Q: What does DFT-HSE06 give for Sr_Al in aluminum nitride (q = 0, S = 1/2, approximate Cs symmetry)?
A: The net spin on all the Al atoms is 0.00 electrons, the net spin on all the N atoms is 0.95 electrons and the net spin on all the Sr atoms is 0.05 electrons.

Q: What does DFT-HSE06 give for La on Al's site next to Zr on Al's site in α-Al2O3 [R-3c] (charge -1, spin 1, about C1 symmetry)?
A: The net spin on all the Al atoms is 0.06 electrons, the net spin on all the La atoms is 0.29 electrons, the net spin on all the O atoms is 0.54 electrons and the net spin on all the Zr atoms is 1.11 electrons.